{"compound": "amorphous SiO2 with 4.1 OH per nm²", "system": "reaction [CH2O3S]H* + RuO4 → [CH2O3S]ORuO2(OH)* at a full inhibitor layer of methanesulfonic acid (bound by MeSO3H + OH* → CH3SO3* + H2O; 3.4 per nm²), 1.45 nm² cell, gas at 10 Pa", "method": "transition-state theory on rev-vdW-DF2//r²SCAN+rVV10", "remark": "not checked against measurements; an unconfirmed saddle; one patch of a glass that a learned potential made; the slab has a lower form; with estimated vibrations", "Arrhenius activation energy of the reaction from the adsorbed state (250 °C) [eV]": 1.28, "log10 of the rate constant of the reaction from the adsorbed state in s⁻¹ (250 °C)": -0.8, "log10 of the reverse rate constant in s⁻¹ (250 °C)": -4.4, "log10 of the reaction probability per collision (250 °C)": -13.5}